DFT results

DD-PBE0 on HSE06 geometries run on rutile stannic oxide, Mo(Sn), charge 0, spin 1, about C2h symmetry, nucleus: Sn with 6 O at 2.05 to 2.07 Å, 3.72 Å from the atom with the most spin, mean of 2 alike (remark: the isotropic part lacks core polarization) finished: ¹¹⁹Sn isotropic hyperfine parameter = -71.8 MHz, axial component b of the tin-119 hyperfine tensor (A∥ = A_iso + 2b) = -1.80 MHz
PBEsol on HSE06 geometries run on baddeleyite-type hafnium dioxide, Sn(Hf)-Sn(Hf) complex, charge +1, spin 1/2, about C1 symmetry, nucleus: Sn with 7 O at 2.03 to 2.36 Å, part of the defect, 2.17 Å from the atom with the most spin (remark: the isotropic part lacks core polarization) finished: ¹¹⁹Sn isotropic hyperfine parameter = 133 MHz, axial component b of the tin-119 hyperfine tensor (A∥ = A_iso + 2b) = 3.25 MHz
HSE06 hybrid DFT run on α-quartz silicon dioxide in P3221, trigonal, Cu(i)-Sn(Si) complex, charge +2, spin 1/2, about C1 symmetry, nucleus: Sn with 4 O at 1.86 to 2.00 Å, part of the defect, 2.98 Å from the atom with the most spin (remark: the isotropic part lacks core polarization) finished: ¹¹⁹Sn isotropic hyperfine parameter = 34.5 MHz, axial component b of the tin-119 hyperfine tensor (A∥ = A_iso + 2b) = -1.86 MHz
DD-PBE0 on HSE06 geometries run on beta-Ga2O3 in C2/m, Fe on Ga's site next to Sn on Ga's site, charge +1, spin 5/2, on the Ga site with 6 O at a mean 2.00 Å and the Ga site with 6 O at a mean 2.00 Å, about C1 symmetry, nucleus: Sn with 6 O at 2.01 to 2.10 Å, part of the defect, 3.19 Å from the atom with the most spin (remark: the isotropic part lacks core polarization) finished: ¹¹⁹Sn isotropic hyperfine parameter = 2.30 MHz, axial component b of the tin-119 hyperfine tensor (A∥ = A_iso + 2b) = -0.81 MHz